Calculations on CrB-type SrGe (Cmcm) (element: F) with the filling of voids (a learned potential's choice of filling) yield an inserted F per f.u. of 1.
With the filling of voids (a learned potential's choice of filling), we obtain for Sr₃Fe₂O₄Cl₂ (I4/mmm, tetragonal) an inserted F per f.u. of 1.